Calculated properties

According to LAK on r2SCAN geometries, an O atom (bonded to 2 In and 1 Zn at 1.90 to 2.15 Å) in amorphous In-Ga-Zn-O (In:Ga:Zn = 3:1:1) (no defects, quench #4) (remark: such values missed their lab check; a learned potential made the glass) has an oxygen-17 quadrupolar coupling C_Q of 4.33 MHz. According to LAK on r2SCAN geometries, an O atom (bonded to 3 In and 1 Zn; 2.56 Å from the defect) at an O vacancy holding one H (charge -1; as H on metal; the missing O was bonded to 2 In and 1 Ga; nearest metals Zn at 1.5 Å, In at 1.9 Å, Zn at 2.1 Å, Zn at 2.6 Å and Ga at 3.0 Å) in amorphous InGaZnO4 (cooled at 270 K/ps) (remark: such values missed their lab check; a learned potential made the glass; metals trap two of the electrons, and in HSE06 such forms are almost never as stable as charge +1; includes a lasting rearrangement of the glass) has an oxygen-17 quadrupolar coupling C_Q of 1.41 MHz. According to DFT-r2SCAN, an O atom (bonded to 1 Ga and 2 Zn; 2.83 Å from the defect) at an O vacancy holding one H (charge +1; as H on metal; the missing O was bonded to 3 Ga; nearest metals Ga at 1.7 Å, Ga at 1.8 Å, Ga at 2.2 Å, Ga at 3.5 Å and Ga at 3.5 Å) in amorphous gallium-zinc oxide (5:1 Ga:Zn) (remark: such values missed their lab check; a learned potential made the glass) has an oxygen-17 quadrupolar coupling C_Q of 4.72 MHz and an electric field gradient asymmetry parameter of 0.82. According to DFT-r2SCAN, an O atom (bonded to 2 In and 2 Ga; 3.81 Å from the defect) at an O vacancy (charge +2; the missing O was bonded to 4 In; nearest metals In at 2.0 Å, In at 2.2 Å, In at 2.5 Å, Ga at 3.2 Å and In at 3.5 Å) in amorphous indium-gallium oxide (1:2 In:Ga) (remark: such values missed their lab check; a learned potential made the glass; includes a lasting rearrangement of the glass) has an oxygen-17 quadrupolar coupling C_Q of 3.37 MHz and an electric field gradient asymmetry parameter of 0.20. At the DFT-r2SCAN level, an O atom (bonded to 3 Ga; 3.53 Å from the defect) at an O vacancy (charge +2; the missing O was bonded to 4 Ga; nearest metals Ga at 1.9 Å, Ga at 2.1 Å, Ga at 2.4 Å, Ga at 2.6 Å and Ga at 3.1 Å) in a-Ga₂O₃ (remark: such values missed their lab check; a learned potential made the glass) shows an oxygen-17 quadrupolar coupling C_Q of 6.11 MHz and an electric field gradient asymmetry parameter of 0.57. According to HSE06 on r2SCAN geometries, an O atom (bonded to 1 In, 1 Ga and 1 Zn; 3.85 Å from the defect) at an O vacancy holding two H (charge 0; as two H on metals; the missing O was bonded to 2 In and 1 Ga; nearest metals Ga at 1.8 Å, In at 2.1 Å, Zn at 3.0 Å, In at 3.2 Å and Zn at 3.4 Å) in amorphous In-Ga-Zn-O (In:Ga:Zn = 5:1:6) (remark: such values missed their lab check; a learned potential made the glass; includes a lasting rearrangement of the glass) has an oxygen-17 quadrupolar coupling C_Q of -4.89 MHz. According to HSE06 on r2SCAN geometries, an O atom (bonded to 2 In and 1 Ga at 1.89 to 2.17 Å) in amorphous In-Ga-Zn-O (In:Ga:Zn = 1:2:1) (no defects, quench #2) (remark: such values missed their lab check; a learned potential made the glass) has an oxygen-17 quadrupolar coupling C_Q of 4.14 MHz. According to HSE06 on r2SCAN geometries, an O atom (bonded to 2 Ga and 1 Zn; 3.60 Å from the defect) at interstitial H (charge +1; as a hydroxyl; nearest metals Ga at 2.4 Å, Ga at 2.4 Å, Ga at 2.9 Å, Ga at 3.1 Å and Ga at 3.7 Å) in amorphous Ga-Zn oxide (Ga:Zn = 1:1) (remark: such values missed their lab check; a learned potential made the glass) has an oxygen-17 quadrupolar coupling C_Q of 6.74 MHz. At the LAK on r2SCAN geometries level, an O atom (bonded to 4 In; to 3 In without the defect; 3.66 Å from the defect) at an O vacancy holding one H (charge -1; as H on metal; the missing O was bonded to 3 In; nearest metals In at 2.1 Å, In at 2.4 Å, In at 2.5 Å, In at 3.2 Å and In at 3.6 Å) in a-In₂O₃ (remark: such values missed their lab check; a learned potential made the glass; it may ionize in a larger cell; metals trap two of the electrons, and in HSE06 such forms are almost never as stable as charge +1; includes a lasting rearrangement of the glass) shows an oxygen-17 quadrupolar coupling C_Q of 2.00 MHz. At the HSE06 on r2SCAN geometries level, an O atom (bonded to 2 In and 1 Ga; 3.67 Å from the defect) at interstitial H (charge +1; as a hydroxyl; nearest metals In at 2.5 Å, In at 2.7 Å, In at 2.7 Å, In at 2.9 Å and In at 3.0 Å) in amorphous indium-gallium oxide (3:1 In:Ga) (remark: such values missed their lab check; a learned potential made the glass; includes a lasting rearrangement of the glass) shows an oxygen-17 quadrupolar coupling C_Q of 5.66 MHz. According to LAK on r2SCAN geometries, an O atom (bonded to 3 In; 2.86 Å from the defect) at an O vacancy (charge 0; the missing O was bonded to 1 In and 2 Zn; nearest metals In at 1.7 Å, Zn at 1.7 Å, Zn at 2.6 Å, In at 3.5 Å and In at 3.6 Å) in amorphous indium-zinc oxide (5:1 In:Zn) (remark: such values missed their lab check; a learned potential made the glass) has an oxygen-17 quadrupolar coupling C_Q of 4.69 MHz. According to DFT-r2SCAN, an O atom (bonded to 1 In, 1 Ga and 1 Zn; to 2 In, 1 Ga and 1 Zn without the defect; 3.49 Å from the defect) at interstitial H (charge +1; as a hydroxyl; nearest metals Zn at 2.3 Å, Zn at 2.3 Å, In at 2.6 Å, Ga at 2.8 Å and In at 3.0 Å) in amorphous In-Ga-Zn-O (In:Ga:Zn = 2:1:1) (remark: such values missed their lab check; a learned potential made the glass; the sign means little, as η is near 1) has an oxygen-17 quadrupolar coupling C_Q of -3.98 MHz and an electric field gradient asymmetry parameter of 0.99. At the LAK on r2SCAN geometries level, an O atom (bonded to 1 In, 1 Ga and 1 Zn; to 2 In, 1 Ga and 1 Zn without the defect; 2.99 Å from the defect) at an O vacancy (charge +2; the missing O was bonded to 2 Ga and 1 Zn; nearest metals Zn at 2.1 Å, Ga at 2.3 Å, Ga at 2.8 Å, Zn at 3.1 Å and In at 3.1 Å) in amorphous In-Ga-Zn-O (In:Ga:Zn = 2:1:2) (remark: such values missed their lab check; a learned potential made the glass) shows an oxygen-17 quadrupolar coupling C_Q of -3.34 MHz. According to LAK on r2SCAN geometries, an O atom (bonded to 1 In and 3 Zn; 2.86 Å from the defect) at interstitial H (charge -1; as H on metal; nearest metals Zn at 1.7 Å, Zn at 1.8 Å, Zn at 2.2 Å, Zn at 2.7 Å and Zn at 2.9 Å) in amorphous In-Ga-Zn-O (In:Ga:Zn = 1:1:4) (remark: such values missed their lab check; a learned potential made the glass; usually not the lowest form at this charge) has an oxygen-17 quadrupolar coupling C_Q of -3.22 MHz. At the LAK on r2SCAN geometries level, an O atom (bonded to 2 Ga and 1 Zn; to 2 Ga and 2 Zn without the defect; 3.36 Å from the defect) at an O vacancy (charge +2; the missing O was bonded to 1 In and 3 Zn; nearest metals Zn at 2.2 Å, In at 2.4 Å, Zn at 2.8 Å, Ga at 3.0 Å and Zn at 3.0 Å) in amorphous In-Ga-Zn-O (In:Ga:Zn = 1:3:6) (remark: such values missed their lab check; a learned potential made the glass) shows an oxygen-17 quadrupolar coupling C_Q of 4.26 MHz. At the LAK on r2SCAN geometries level, an O atom (bonded to 3 In and 1 Zn; 3.79 Å from the defect) at interstitial H (charge +1; as a hydroxyl; nearest metals Zn at 2.4 Å, In at 2.5 Å, In at 2.6 Å, In at 2.7 Å and In at 2.7 Å) in amorphous In-Ga-Zn oxide (In:Ga:Zn = 4:1:1) (remark: such values missed their lab check; a learned potential made the glass) shows an oxygen-17 quadrupolar coupling C_Q of 1.32 MHz.